DFT results

Task: estimate the ωB97X-D3(BJ) result for the transition state of the gas-phase protolysis Mo((CH3)3CN)2(N(CH3)2)2 + N2H4 → Mo((CH3)3CN)2(N(CH3)2)(NH2NH) + HN(CH3)2 (singlet path).
Answer: Mo-N distance (breaking bond) 2.21 Å, Mo-N Mayer bond order (breaking bond) 0.58, H-N distance (breaking bond) 1.31 Å, H-N Mayer bond order (breaking bond) 0.47, Mo-N distance (forming bond) 2.26 Å and Mo-N Mayer bond order (forming bond) 0.65

Task: estimate the r2SCAN meta-GGA result for a H$_\text{i}$-Y$_\text{Hf}$ pair in polar orthorhombic hafnium dioxide (Pca2$_{1}$, no. 29) (charge -2, C1 symmetry, local vibrational mode: the highest of 3).
Answer: share of the mode's kinetic energy (on the defect's H) 0.98

Task: estimate the optB88-vdW//rev-vdW-DF2 result for adsorbed Pt(PF$_{3}$)$_{3}$ on Pt(111) (remark: the same calculation in rev-vdW-DF2 missed its lab check; some starts fell apart, so it may be short-lived).
Answer: formation energy (against Pt(s), HF(g), PH3(g) and H2(g)) -7.83 eV

Q: What does HSE06 hybrid DFT give for a F$_\text{i}$-Sc$_\text{Si}$ pair in 4H-carborundum (4H polytype, charge -1, spin 1/2, on the quasi-cubic site of Si, about C1 symmetry, nucleus: C with 3 Si at 1.81 to 1.92 Å and 1 Sc at 2.26 Å, with the most spin) (remark: this charge is never the stable one)?
A: The principal ¹³C hyperfine value (smallest in size) is 3.59 MHz, the principal ¹³C hyperfine value (middle in size) is 3.83 MHz, the principal ¹³C hyperfine value (largest in size) is 174 MHz and the core-polarization part of the isotropic ¹³C hyperfine coupling is -65.2 MHz.